First-principles data

Q: What does r²SCAN+U give for Fe5O4F4 in R3m?
A: The calculated density is 4.43 g cm⁻³ and the E_compound − E_competing phases is 51 meV atom⁻¹.

Q: What does r2SCAN meta-GGA give for Ba2SrIrO6 in R-3?
A: The calculated density is 6.89 g cm⁻³, the E_compound − E_competing phases is -57 meV atom⁻¹ and the atomisation energy per atom is 5.32 eV/atom.

Task: estimate the r²SCAN+rVV10 result for K2Tl8Se5 in C2.
Answer: calculated density 7.49 g cm⁻³ and atomisation energy per atom 2.87 eV/atom

Task: estimate the DFT (PBE) result for Ho3Au3Bi4 in I-43d.
Answer: calculated density 12.24 g cm⁻³ and E_compound − E_competing phases 13 meV atom⁻¹